{"formula": "beta-GaAlO3", "sg": "C2/m", "case": "(100) surface, 11.8 Å film", "xc": "GGA-PBE", "mean nearest-neighbour distance [Å]": 1.862, "z_max − z_min of the slab's atomic positions [Å]": 9.950, "shortest interatomic distance d_min [Å]": 1.821}
{"formula": "Cd2PI", "sg": "R3m, #160", "case": "(11-20)-oriented surface, 6.5 Å thick layer", "xc": "DFT-LDA", "EA [eV]": 4.07}
{"formula": "HfZr2CN2", "sg": "P-3m1", "case": "(10-10) surface, 5.6 Å film", "xc": "GGA-PBEsol", "mean nearest-neighbour distance [Å]": 2.082, "z_max − z_min of the slab's atomic positions [Å]": 4.237, "shortest interatomic distance d_min [Å]": 2.021}
{"formula": "behierite (BTaO4)", "xc": "GGA-PBEsol", "formation enthalpy [eV/atom]": -2.81}